Calculated properties

orthorhombic Co2CdMgO4 (space group Cmmm) by PBEsol → N(E) within ~0.2 eV of E_F 1.076 states/eV per atom, spin polarization near the Fermi level -76.08 %, highest spin magnetic moment among all atomic sites 2.452 Bohr magnetons
tetragonal Cu2Ni5Ti (space group I4/mmm), -1.6% biaxial strain in the (001) plane by PBEsol (remark: doubtful: the average over energy may be far from the value at the Fermi level itself, and can even change the other way) → N(E) within ~0.2 eV of E_F 0.736 states/eV per atom
hexagonal CuPdCo4 (space group P-6), +1.6% uniaxial strain along [11-20], other dimensions held by PBEsol → N(E) within ~0.2 eV of E_F 0.933 states/eV per atom, spin polarization near the Fermi level -68.90 %, highest spin magnetic moment among all atomic sites 1.785 Bohr magnetons, E(ε) − E(0) 2.889 meV per atom, stress along the uniaxial loading direction (positive for tension) 5.003 GPa
monoclinic TlPtSe (space group C2/m) by r2SCAN → N(E) within ~0.2 eV of E_F 0.130 states/eV per atom
DySnO (space group P4/nmm) by PBEsol+SOC (remark: not the ground state) → N(E) within ~0.2 eV of E_F 2.100 states/eV per atom, highest spin magnetic moment among all atomic sites 4.622 Bohr magnetons, maximum absolute site-resolved orbital moment m_orb 2.918 Bohr magnetons
cubic AlAu2Mg (space group Fm-3m) by TM → N(E) within ~0.2 eV of E_F 0.255 states/eV per atom
tetragonal Pd4Sr2As3 (space group I-4m2), +1% biaxial strain in the (001) plane by PBEsol → N(E) within ~0.2 eV of E_F 0.418 states/eV per atom, E(ε) − E(0) 1.414 meV per atom, average in-plane stress (σ_xx + σ_yy)/2 (tensile > 0) 1.345 GPa
orthorhombic NiTa2TiSi4 (space group Pmm2) by PBEsol → N(E) within ~0.2 eV of E_F 0.655 states/eV per atom, G_Hill 55.23 GPa, Young's modulus (Voigt–Reuss–Hill average) 148.9 GPa, isotropic Poisson ratio (VRH) 0.348, polycrystalline P-wave velocity 5.301 km/s, polycrystalline shear wave velocity 2.557 km/s
hexagonal Al3NiPt2Hf3 (space group P-62m), +2.4% uniaxial strain along [0001], other dimensions held by MS2 → N(E) within ~0.2 eV of E_F 0.380 states/eV per atom
orthorhombic Al4SrBaGe4 (space group Cmmm), +1.5% shear strain between [100] and [001] by r2SCAN (remark: doubtful: it relaxed to a cell whose proportions differ from the given one's by over 8%) → N(E) within ~0.2 eV of E_F 0.152 states/eV per atom, E(ε) − E(0) 0.497 meV per atom, shear stress σ_s 0.540 GPa
monoclinic Sn2Ni3Cu2 (space group C2/m), at 3 GPa by SCAN → N(E) within ~0.2 eV of E_F 0.547 states/eV per atom
TiMoReS6 (space group Cm), +1.2% uniaxial strain along [100] by rev-vdW-DF2 → N(E) within ~0.2 eV of E_F 0.210 states/eV per atom, E(ε) − E(0) 0.214 meV per atom, stress along the uniaxial loading direction (positive for tension) 0.427 GPa
orthorhombic RhIrMoCo (space group Pmmm) by HSE06 → N(E) within ~0.2 eV of E_F 0.707 states/eV per atom, mean Fermi speed 3.952 10⁵ m/s, G_Hill 169.1 GPa, Young's modulus (Voigt–Reuss–Hill average) 432.4 GPa, isotropic Poisson ratio (VRH) 0.279, polycrystalline P-wave velocity 6.219 km/s
IrRuZnGa (space group F-43m), -1% biaxial strain in the (110) plane by LDA → N(E) within ~0.2 eV of E_F 0.929 states/eV per atom, mean Fermi speed 4.359 10⁵ m/s
tetragonal Nb3B2 (space group P4/mbm), +3% uniaxial strain along [110], other dimensions held by r2SCAN → N(E) within ~0.2 eV of E_F 0.260 states/eV per atom, E(ε) − E(0) 15.48 meV per atom, stress along the uniaxial loading direction (positive for tension) 12.79 GPa
Cu, -1.5% uniaxial strain along [001] by HLE17 → N(E) within ~0.2 eV of E_F 0.250 states/eV per atom, mean Fermi speed 13.15 10⁵ m/s
monoclinic Ni3ZrGe2Si2 (space group Pm) by AM05 → N(E) within ~0.2 eV of E_F 0.394 states/eV per atom
rhombohedral ZnNi2AgSc4 (space group R-3m) by r2SCAN → N(E) within ~0.2 eV of E_F 0.691 states/eV per atom, G_Hill 37.14 GPa, Young's modulus (Voigt–Reuss–Hill average) 99.08 GPa, second-order elastic constant C11 152.5 GPa, second-order elastic constant C12 75.47 GPa, second-order elastic constant C13 72.70 GPa
hexagonal Al3CoPt2Hf3 (space group P-62m) by r2SCAN → N(E) within ~0.2 eV of E_F 0.498 states/eV per atom
monoclinic Ni6Pd2Pt (space group C2/m) by PBEsol → N(E) within ~0.2 eV of E_F 1.536 states/eV per atom, spin polarization near the Fermi level -74.87 %, highest spin magnetic moment among all atomic sites 0.736 Bohr magnetons
V5RuGe2 (space group P-4m2), -2.4% uniaxial strain along [100] by WC → N(E) within ~0.2 eV of E_F 0.559 states/eV per atom
tetragonal Bi5SiS4 (space group I4/m) by HSE06 → N(E) within ~0.2 eV of E_F 0.431 states/eV per atom
Zr5Zn4Al (space group P4/mmm) by HSE12s (remark: doubtful: it relaxed to a cell whose proportions differ from the given one's by over 8%) → N(E) within ~0.2 eV of E_F 0.411 states/eV per atom
orthorhombic Mn2N (space group Pnnm) by r2SCAN → N(E) within ~0.2 eV of E_F 0.396 states/eV per atom, spin polarization near the Fermi level 14.38 %, highest spin magnetic moment among all atomic sites 2.660 Bohr magnetons [observed: Mn2N (orthorhombic, Pbcn): ordered moment 1.6 μB (for Mn, 120 K)]